DFT results

compound  case  functional  remark  result
hydroxylated (101) face of α-cristobalite SiO2 with 4.9 OH nm⁻² present as single silanols  band of the bend of OH bonded to Si (the higher in wavenumber of 2 such; one mode per cell) at the reacting site after the step O-HfBr3* + H2O → O-HfBr2(OH)* + HBr (earlier: HfBr4 binds at O-H and loses Br as HBr), 1.6 nm² per periodic cell  rev-vdW-DF2  not checked against measurements; the product may have lower forms  per-cell infrared absorption intensity for light polarized normal to the surface 140 km/mol
Si(100)-(2×1) with the dangling bond of each dimer atom saturated by H  band of the C-C stretch of CH3 bonded to C (mixed with the symmetric N-C stretch of CH2 bonded to C and N; the 2nd highest in wavenumber of 3 such; one mode per cell) at the reacting site after the step Si-H* + Hf(NEt2)4 → Si-Hf(NEt2)3* + HNEt2, 1.2 nm² per periodic cell  PBEsol  not checked against measurements; the product may have lower forms  per-cell infrared absorption intensity for light polarized normal to the surface 0.1 km/mol
NH2/NH-terminated β-Si3N4(0001) (6.0 NH2 nm⁻², 6.0 NH nm⁻²)  band of the wag of NH2 bonded to Hf and Si (mixed with the twist of NH2 bonded to Hf and Si; the higher in wavenumber of 2 such; one mode per cell) at the reacting site before the step N-H* + N-Hf(NH2)3* → (N)2Hf(NH2)2* + NH3 (earlier: HfCl4 binds at N-H and loses Cl as HCl, then NH3 replaces the grafted group's Cl with NH2, releasing HCl (three times)), 1.5 nm² per periodic cell  PBEsol  not checked against measurements; rough, from few k-points  absolute IR intensity A per cell (E ∥ surface, both directions summed) 330 km/mol
amorphous InGaZnO4 surface model (OH coverage = 6.9 nm⁻²)  band of the symmetric C-H stretch of CH2 bonded to C and Zn (one mode per cell) at the reacting site after the step O-H* + ZnEt2 → O-ZnEt* + C2H6, 1.2 nm² per periodic cell  r2SCAN+rVV10  not checked against measurements; one small patch, and a learned potential made the glass; noisy force constants; the product may have lower forms  per-cell infrared absorption intensity for light polarized normal to the surface 11 km/mol